DFT results

crystal & case & method & remark & result \\
\hline
Si(001)-(2×1):H surface (termination intact outside the sites involved) & band of the wag of SiH2 bonded to two Si (mixed with the bend of SiH bonded to Cl and two Si; one mode per cell) at the reacting site before the step Cl* + H* → HCl(g) (with both atoms from the first of two neighbouring top atoms that aren't dimerised (SiH-Cl and SiH-H); each site atom also has an outer H), simulation cell of 2.4 nm² & r2SCAN+rVV10 & not checked against measurements; this method's intensities are noisy on Si and Ge, and weak ones by twofold or more & IR intensity per cell with the field normal to the surface 0.1 km/mol \\
hydroxylated wz-ZnO(0001) with 5.6 OH per nm² in bridging positions & band of the antisymmetric deformation of CH3 bonded to Si (6 modes per cell) at the reacting site after the step O-H* + SiMe3(NMe2) → O-SiMe3* + HNMe2, simulation cell of 1.1 nm² & r2SCAN+rVV10 & not checked against measurements; the slab has an unscreened polarization field; the product may have lower forms & IR intensity per cell with the field normal to the surface 4.8 km/mol \\
(0001) surface of β-Si$_3$N$_4$ bearing 6.0 NH$_2$ and 6.0 NH per square nanometer & band of the Si-N stretch of NH2 bonded to Si (mixed with the motion of the slab's own bonds; 3 modes per cell) at the reacting site before the step N-H* + Hf(NEtMe)4 → N-Hf(NEtMe)3* + HNEtMe, simulation cell of 1.5 nm² & r2SCAN+rVV10 & not checked against measurements & IR intensity per cell with the field normal to the surface 61 km/mol \\
H-terminated diamond(111) (one H per surface C atom) & band of the symmetric Si-C stretch of CH3 bonded to Si (one mode per cell) at the reacting site after the step C-H* + SiMe3(NMe2) → C-SiMe3* + HNMe2, simulation cell of 0.9 nm² & DFT (PBEsol) & not checked against measurements; the product may have lower forms; rough, from few k-points & in-plane infrared intensity I$_x$ + I$_y$ per cell 0.0 km/mol \\
hydroxylated α-Al2O3(0001), with 15.3 bridging OH per nm² & band of the bend of CH bonded to two C (the 6th highest in wavenumber of 7 such; one mode per cell) at the reacting site after the step O-H* + Hf(MeCp)2Me(OMe) → O-Hf(MeCp)2(OMe)* + CH4, 1.4 nm² cell & DFT (PBEsol) & not checked against measurements; the product may have lower forms; rough, from few k-points & in-plane infrared intensity I$_x$ + I$_y$ per cell 30 km/mol \\
bare Ru(0001) surface & band of the rock of CH3 bonded to C (mixed with the C-C stretch of CH3 bonded to C; the lower in wavenumber of 2 such; one mode per cell) at the reacting site after the step EtSH → SEt* + H* (EtSH dissociates at a bond to H), simulation cell of 1.0 nm² & r2SCAN+rVV10 & not checked against measurements; the product may have lower forms & IR intensity per cell with the field normal to the surface 4.4 km/mol \\
amorphous SiO$_2$ with a surface OH density of 4.1 nm⁻² & band of the Si-O stretch of OH bonded to Si (mixed with the bend of OH bonded to Si; one mode per cell) at the reacting site after the step O-H* + Si(nPr)Cl3 → O-Si(nPr)Cl2* + HCl, simulation cell of 1.5 nm² & r2SCAN+rVV10 & not checked against measurements; one small patch, and a learned potential made the glass; the product may have lower forms & IR intensity per cell with the field normal to the surface 46 km/mol \\
hydrogen-terminated germanium (100)-(2×1) with one hydrogen atom at each end of every dimer & band of the bend of GeH bonded to three Ge (4 modes per cell) at the reacting site before the step Ge-H* + HfCl4 → Ge-HfCl3* + HCl, simulation cell of 1.3 nm² & DFT (PBEsol) & not checked against measurements & IR intensity per cell with the field normal to the surface 0.5 km/mol \\
otherwise H-covered Si0.5Ge0.5(001)-2×1 & band of the umbrella of SiH3 bonded to Si (2 modes per cell) at the reacting site after the step Si2H6(g) → SiH3* + SiH3* (at the two atoms of one dimer (bare Si and bare Si)), 2.5 nm² cell & rev-vdW-DF2 & not checked against measurements; the product may have lower forms & IR intensity per cell with the field normal to the surface 190 km/mol \\
hydroxylated MgO(111), with 13.1 bridging OH per nm² & band of the symmetric Mo-O stretch of O bonded to Mo (one mode per cell) at the reacting site after the step O-H* + MoO2Cl2 → O-MoO2Cl* + HCl, 0.9 nm² cell & rev-vdW-DF2 & not checked against measurements; the product may have lower forms & IR intensity per cell with the field normal to the surface 18 km/mol \\
bare Cu(111) & band of the bend of CH bonded to two C (the 3rd highest in wavenumber of 8 such; 2 modes per cell) at the reacting site after the step aniline → NHPh* + H* (aniline dissociates at a bond to H), 0.9 nm² cell & rev-vdW-DF2 & not checked against measurements; the product may have lower forms & IR intensity per cell with the field normal to the surface 0.9 km/mol \\
HfO$_2$(-111) (monoclinic, hydroxylated, terminal OH 2.3/nm², bridging OH 2.3/nm²) & band of the antisymmetric Hf-O stretch of O bonded to three Hf (mixed with the skeletal bend at Hf bonded to Cl and six O; one mode per cell) at the reacting site before the step O-HfCl3* + H2O → O-HfCl2(OH)* + HCl (earlier: HfCl4 binds at O-H and loses Cl as HCl), simulation cell of 1.3 nm² & rev-vdW-DF2 & not checked against measurements & IR intensity per cell with the field normal to the surface 82 km/mol \\
AlN(10-10) with 1 ML NH$_2$ atop surface Al and 1 ML H atop surface N (one per site) & band of the bend of NH bonded to Al and Hf (mixed with the rock of NH2 bonded to Al; the lower in wavenumber of 2 such; one mode per cell) at the reacting site after the step N-H* + Hf(NEtMe)4 → N-Hf(NEtMe)3* + HNEtMe, simulation cell of 0.9 nm² & r2SCAN+rVV10 & not checked against measurements; noisy force constants; the product may have lower forms & IR intensity per cell with the field normal to the surface 5.0 km/mol \\